crystal  symmetry  case  functional  result
Au2Ga2Sb  I4/mmm  wavelength: 633, thickness: 10  DFT (PBEsol)  least plasma energy over polarisations 6.04 eV; ratio of the second-greatest to the greatest of the three principal plasma energies 1; reflectance at 633 nm 71 %; plasmonic quality −ε1/ε2 at 633 nm 0.78; lightness L* 87; redness a* 0.00
KPCl6  R-3  -  r2SCAN+rVV10  net magnetic moment 0.00 μB/atom